Simulation summary

At the LDA level, a thin (110)-oriented layer of MnNi2Si (about 8 Å thick) shows a magnetic moment of 1.0 μB per atom.
At the PBE+D4 level, the anti-K2NiF4-type Ca4P2O (100) surface (8.9 Å film) shows an electron affinity χ of 2.0 eV.
At the GGA-PBE level, Al8C3Ge3 in Cm, No. 8 shows an electronic DOS in a window of about ±0.4 eV centered on the Fermi energy of 0.178 states/eV per atom.
According to LDA (VWN), MnZnBr4 in P2/m, No. 10 has a magnetic moment of 0.8 μB per atom.